Computed values

Ti2C (dititanium carbide) (P-3m1) (compare: mixture) was studied in LDA against the same mixture relaxed again, where its formation energy with respect to competing phases (LDA) equals 64 meV per atom. Within DFT-HSE06, YInSe3 (R3m) is found to have a theoretical bandgap energy of 1.57 eV. Within DFT-HSE06, Si3C2N6 (R-3c) is found to have a ΔH_f of -0.25 eV atom⁻¹. cesium silver yttrium chloride (Cs2AgYCl6) (Fm-3m) was studied in DFT-HSE06, where its theoretical bandgap energy equals 5.41 eV.